{"formula": "Sn2GeZnO4", "sg": "Pm, no. 6", "xc": "DD-RSH-CAM", "calculated bandgap energy [eV]": 1.54}
{"formula": "SrRhCoAs2", "sg": "I-4m2", "case": "(100) surface, 3.9 Å film", "xc": "HSE", "calculated bandgap energy [eV]": 0.00}
{"formula": "BiSeBr", "sg": "P3m1", "measured": "BiSeBr (Pnma): optical gap = 1.54 eV (light polarised E perpendicular to c)", "xc": "HLE17", "calculated bandgap energy [eV]": 1.88}
{"formula": "Sc5As3Se3", "sg": "Pmm2, no. 25", "xc": "HSE", "calculated bandgap energy [eV]": 2.00}
{"formula": "CoCuSn2", "sg": "P-6m2, no. 187", "xc": "HSE12s", "calculated bandgap energy [eV]": 0.00}
{"formula": "MoReS3Te", "sg": "Pm, no. 6", "case": "freestanding sheet, 2-layer stack", "xc": "vdW-DF2", "calculated bandgap energy [eV]": 0.00}
{"formula": "Ga2PSb", "sg": "P3m1, no. 156", "case": "(11-20) surface plane, 10.2 Å slab", "xc": "HSE12+SOC", "calculated bandgap energy [eV]": 1.55}
{"formula": "V10Mo", "sg": "C2/m, no. 12", "case": "(001) surface plane, 5.6 Å slab", "xc": "HISS", "calculated bandgap energy [eV]": 0.00}